DFT results

bare, unpassivated (110) In0.5Ga0.5As, Ga atom (in C2H6Ga; bonded to 2 C, and to As of the surface) of reacted GaMe3 (split into C2H6Ga (on As) and CH3 (on Ga)), coverage 0.69 per nm² | r2SCAN+rVV10 (remark: the alloy is an ordered stand-in; other products may be lower) | minimum Ga–C bond length: 1.95 angstrom | largest bond length d(Ga–C): 1.96 angstrom | adsorbate–substrate bond distance d(Ga–As): 2.41 angstrom | Δz above the uppermost heavy atom of the adsorbate-free surface: 1.1 angstrom